We ran PET-OMat-S (machine-learned potential) on Ir2B3 in P63/mmc and found that its B0 is 275 GPa.
When NiZnY2B2N2 in P-4m2 is calculated with MACE-MPA-0 (machine-learned potential), the B0 is 166 GPa.
We ran DFT-PBEsol on SrHN in I4mm and found that its B0 is 62 GPa.
We ran DFT (LDA) on Li3CsBr4 in Pm-3m and found that its B0 is 22 GPa.
When InZrHf in P63/mmc is calculated with DFT-PBEsol, the B0 is 112 GPa.
We ran PET-OMAD-S (machine-learned potential) on CdMg2S2Se in R3m and found that its B0 is 53 GPa.
When ZnPt2Hf in P4/mmm is calculated with PET-MAD-S 1.6 (machine-learned potential), the B0 is 182 GPa.
We ran HISS on Zn2Ca2Ba in Cmmm and found that its B0 is 21 GPa.
When ZrPt3S8 in P-3m1 is calculated with HSE06+D3(BJ), the B0 is 52 GPa.
When WTiZrSi6 in P2 is calculated with PET-OMAD-S (machine-learned potential), the B0 is 156 GPa.
When Cu2MgSiS2Te2 in C2 is calculated with DFT-PBEsol, the B0 is 67 GPa.
When Al2NP in Pmn21 is calculated with DFT-PBEsol, the B0 is 119 GPa.
When Al4PtIr2 in R-3m is calculated with PET-OMAD-S (machine-learned potential), the B0 is 178 GPa.
When GaPd2La2As in P-6m2 is calculated with PET-OMAD-S (machine-learned potential), the B0 is 81 GPa.
We ran PET-OMAD-S (machine-learned potential) on MoYN3 in P21/m and found that its B0 is 130 GPa.
We ran DFT (LDA) on HfRaO3 in Pm-3m and found that its B0 is 184 GPa.
When GaCuLa4 in P4/mmm is calculated with DFT-PBEsol, the B0 is 32 GPa.
When La2CuO2 in I4/mmm is calculated with SevenNet-l3i5 (machine-learned potential), the B0 is 55 GPa.
When Zn2HgSeTe2 in Cm is calculated with MACE-MPA-0 (machine-learned potential), the B0 is 43 GPa.
We ran DFT-PBEsol on GaAl2Cd3Ir6 in Cmmm and found that its B0 is 209 GPa.
We ran DFT-PBEsol on AuMgKSe2 in P2/c and found that its B0 is 22 GPa.
When PtPbAsO6 in P312 is calculated with SG4, the B0 is 97 GPa.
When GaTi4Si in I422 is calculated with MACE-MPA-0 (machine-learned potential), the B0 is 143 GPa.
When HfZnIn2N4 in Pm is calculated with MACE-MPA-0 (machine-learned potential), the B0 is 122 GPa.